Computed values

PBE0-D3(BJ)//ωB97X-D3(BJ) gives electron-impact ionization of gaseous NbCl5(py) with loss of a neutral Cl atom, giving the NbCl4(py)⁺ cation and 2 outgoing electrons (py: pyridine) (remark: not checked against measurements) a thermochemical threshold energy at 0 K of 9.97 eV.
r2SCAN-D4//ωB97X-D3(BJ) predicts that the gas-phase dissociative ionization e⁻ + NbF5(NMe3) → NbF5⁺ + NMe3 + 2 e⁻ (remark: not checked against measurements) has a thermochemical threshold energy at 0 K of 14.45 eV.